Simulation summary

| crystal | symmetry | theory | heat of formation [eV atom⁻¹] |
|---|---|---|---|
| BaFO$_4$Ru | P-1, triclinic | r²SCAN | -1.9 |
| CCo$_2$In$_2$La$_2$ | C2/m, monoclinic | r²SCAN | -0.3 |